Computed values

formula & symmetry & theory & calculated least direct gap [eV] & calculated band gap with spin-orbit coupling [eV] \\
\hline
Cs2GeI2Br2 & I4/mmm & r²SCAN+rVV10 & 1.00 & 0.88 \\